Formula & Space group & Case & Method & Remark & Result \\
\hline
hexagonal InPbSb & P6$_{3}$mc, No. 186 & (0001) plane strained biaxially by -3% & PET-OMAD-S (machine-learned potential) & - & strain energy per atom 7.739 meV/atom; avg. in-plane stress (+ = tension) -1.343 GPa \\
orthorhombic Nb$_{2}$O$_{5}$ (diniobium pentoxide) & Pmma, No. 51 & (001) plane strained biaxially by -1% & MACE-MPA-0 (machine-learned potential) & - & strain energy per atom 3.177 meV/atom; avg. in-plane stress (+ = tension) -3.922 GPa \\
trigonal Ge$_{5}$SnS$_{5}$Se & P3m1, No. 156 & (10$\bar{1}$0) plane strained biaxially by -3% & PBEsol & doubtful: the cells may differ in a second way, such as a distortion that only some of them made, so their differences needn't come from the stated change & strain energy per atom 6.920 meV/atom; avg. in-plane stress (+ = tension) -2.599 GPa \\
rhombohedral Ga$_{6}$AlAsSb$_{6}$ & R3m, No. 160 & (0001)-plane biaxial strain: +2%, cell clamped out of plane & PET-OMAD-S (machine-learned potential) & - & strain energy per atom 8.076 meV/atom; avg. in-plane stress (+ = tension) 2.208 GPa \\
monoclinic Hf$_{2}$Co$_{3}$Ni$_{4}$ & C2/m, No. 12 & (010) plane strained biaxially by -2.4% & SevenNet-l3i5 (machine-learned potential) & - & strain energy per atom 12.92 meV/atom; avg. in-plane stress (+ = tension) -6.789 GPa \\
Zn4P6N12S & I-43m & -4.5% uniaxial strain along [111] & PET-OMAD-S+D3(BJ) (machine-learned potential) & - & strain energy per atom 17.29 meV/atom; longitudinal stress in uniaxial tension (+) or compression (−) -10.06 GPa \\
orthorhombic Hf$_{5}$ZrSn$_{2}$Ge & Amm2, No. 38 & uniaxial [010] strain of +2.4%, laterally clamped & SevenNet-0 (machine-learned potential) & - & strain energy per atom 5.552 meV/atom; longitudinal stress in uniaxial tension (+) or compression (−) 3.364 GPa \\
β-magnesium molybdate & C2/m, No. 12 & (001) plane strained biaxially by -2.25% & PBEsol & - & strain energy per atom 7.855 meV/atom; avg. in-plane stress (+ = tension) -3.819 GPa \\